Computed values

orthorhombic Rh3W (Pmmn, No. 59)
functional: r²SCAN
ρλ along the worst axis: 12.4 ×10⁻¹⁶ Ω m²

hexagonal AgMg15 (P-6m2, No. 187)
functional: r²SCAN
ρλ along the worst axis: 14.5 ×10⁻¹⁶ Ω m²

monoclinic In3Au2Ca2 (C2/m, No. 12)
functional: r²SCAN
ρλ along the worst axis: 20.1 ×10⁻¹⁶ Ω m²

Ba2Au3Sn4Bi (P-4m2)
functional: r²SCAN
ρλ along the worst axis: 93.2 ×10⁻¹⁶ Ω m²

hexagonal In3Pd3Sr (P63/m, No. 176)
functional: r²SCAN
ρλ along the worst axis: 52.2 ×10⁻¹⁶ Ω m²

Cu6Au3Ga (P21/m)
functional: r²SCAN
ρλ along the worst axis: 12.0 ×10⁻¹⁶ Ω m²

tetragonal Au2NbTa2 (I4/mmm, No. 139)
functional: r²SCAN
ρλ along the worst axis: 18.8 ×10⁻¹⁶ Ω m²

tetragonal CuPd6Mn (P4/mmm, No. 123)
functional: r²SCAN
ρλ along the worst axis: 11.6 ×10⁻¹⁶ Ω m²

Eu2Pt2In (C2/c)
functional: r²SCAN
ρλ along the worst axis: 39.1 ×10⁻¹⁶ Ω m²
transport spin polarisation: -4 %

orthorhombic BiSr2Te (Cmcm, No. 63)
functional: r²SCAN+rVV10
ρλ along the worst axis: 197 ×10⁻¹⁶ Ω m²

orthorhombic Rh5Zr2As (Pbam, No. 55)
functional: r²SCAN
ρλ along the worst axis: 509 ×10⁻¹⁶ Ω m²

monoclinic AlGa4Hf (P21/m, No. 11)
functional: r²SCAN
ρλ along the worst axis: 22.7 ×10⁻¹⁶ Ω m²